Computed values

formula; symmetry; functional; result
Am₃SbO₇; P1̄; DFT (r2SCAN); "convex hull distance ΔE_hull 8 meV per atom; cohesive energy (E_coh) 5.46 eV atom⁻¹; ρ 10.17 g cm⁻³; E_form (SOC) -2.832 eV atom⁻¹"
La₁₂Ga₆C; R3̄; DFT (r2SCAN); "Drude plasma energy ħΩ_p 1.36 eV; root-mean-square Fermi velocity 1.89 ×10⁵ m/s; interconnect figure of merit ρλ 53.9 ×10⁻¹⁶ Ω m²; smallest principal plasma frequency 1.33 eV; Drude plasma energy (maximum over directions) 1.42 eV; figure of merit ρλ along the optimal transport axis 51.6 ×10⁻¹⁶ Ω m²"
Y₁₂Ni₆In; Im3̄; DFT (r2SCAN); "volume scaling exponent of the magnetic moment 3.36; K 59.7 GPa"
NaBa₂AlP₃; C2/m; r²SCAN+rVV10; "electron density-of-states effective mass 0.78 m_0; electron effective density of states (Nc) at 300 K 1.7e+19 cm^-3; ΔE to next CB 0.61 eV; hole effective mass 0.54 m_0; density-of-states mass m_d* for holes 1.1 m_0; N_V (300 K) 2.8e+19 cm^-3"
Y₆GeAs₅; C2/m; DFT (r2SCAN); "R at λ = 450 nm 31 %; R at λ = 550 nm 31 %; R at λ = 633 nm 33 %; R at λ = 650 nm 33 %"
cupric sulfate; P1̄; DFT (r2SCAN); "electron density-of-states effective mass 13 m_0; electron effective density of states (Nc) at 300 K 1.2e+21 cm^-3; gap to the next-higher conduction band in the same spin channel 0.00 eV; hole effective mass 2.7 m_0; density-of-states mass m_d* for holes 2.6 m_0; N_V (300 K) 1.1e+20 cm^-3"
HgAtF; P1̄; r²SCAN+rVV10; "in-plane m_e* 0.19 m_0; electron density-of-states effective mass 0.21 m_0; electron effective density of states (Nc) at 300 K 2.5e+18 cm^-3; ΔE to next CB 2.21 eV; hole effective mass 1.0 m_0; in-plane hole effective mass 0.70 m_0"
Ti₆NbIr₅; Cmmm; DFT (r2SCAN); "minimum Ti–Ir interatomic distance 2.66 angstrom; minimum Ti–Nb interatomic distance 2.69 angstrom"
Mn₂CoNi; P4/mmm; DFT (r2SCAN); "asymmetry parameter η of the Ni EFG tensor 0.00; Ni quadrupolar coupling magnitude 9.41 MHz; highest zero-field quadrupole resonance frequency of the Ni nuclei 4.70 MHz"
C₁₂H₈F₂N₂O₂; P1̄; r²SCAN+rVV10; calculated min. direct gap 2.30 eV
La₂Ir₃AgSb₄; P4̄m2; DFT (r2SCAN); "mean Bader effective charge Q_B of La 1.61 e; mean Bader effective charge Q_B of Ir -1.23 e; mean Bader effective charge Q_B of Ag -0.23 e; mean Bader effective charge Q_B of Sb 0.17 e"
Ca₂NiRh₄B₄; Fmmm; DFT (r2SCAN); "elastic stiffness C11 360 GPa; elastic stiffness C12 75.6 GPa; elastic stiffness C13 86.9 GPa; elastic stiffness C22 218 GPa; elastic stiffness C23 112 GPa; elastic stiffness C33 388 GPa"